{"compound": "PbB2GeO6", "space_group": "R-3", "method": "DFT (PBE)", "electron effective mass [m0]": 0.54}